Simulation summary

crystal, space group, case, theory, remark, result
Y2Cr2C3, #12, (001)-plane biaxial strain: +2%, r²SCAN+rVV10+SOC, -, "near-Fermi-level density of states (DOS, window half-width ≈ 0.2 eV) 0.642 states/eV per atom"
Sn8Pb, #139, -, SOGGA, doubtful, "near-Fermi-level density of states (DOS, window half-width ≈ 0.2 eV) 0.480 states/eV per atom"
Cu3CoPt2Ni2, Pmmm, -, GGA-PBEsol, -, "near-Fermi-level density of states (DOS, window half-width ≈ 0.2 eV) 1.174 states/eV per atom; electron spin polarization in an energy window around EF -53.75 %; largest atomic spin magnetic moment 1.781 Bohr magnetons"
V2CSb, #194, (0001)-plane biaxial strain: +4.5%, DFT-LDA, -, "near-Fermi-level density of states (DOS, window half-width ≈ 0.2 eV) 0.978 states/eV per atom"
SbB4P5, #160, -, MS-B86bl, -, "near-Fermi-level density of states (DOS, window half-width ≈ 0.2 eV) 0.094 states/eV per atom"
MgInSnSb, #99, under uniaxial strain of +0.75% in the [001] direction, WC, doubtful, "near-Fermi-level density of states (DOS, window half-width ≈ 0.2 eV) 0.407 states/eV per atom; Fermi velocity averaged over the Fermi surface 9.328 10⁵ m/s"
Co4Ga, I4/m, -2.4% biaxial strain in the (001) plane, HSE, -, "near-Fermi-level density of states (DOS, window half-width ≈ 0.2 eV) 0.291 states/eV per atom; electron spin polarization in an energy window around EF -24.48 %; largest atomic spin magnetic moment 1.780 Bohr magnetons"
Cr6AlSi, P4/mmm, -, WC, doubtful, "near-Fermi-level density of states (DOS, window half-width ≈ 0.2 eV) 0.555 states/eV per atom; electron spin polarization in an energy window around EF -67.52 %; largest atomic spin magnetic moment 1.784 Bohr magnetons"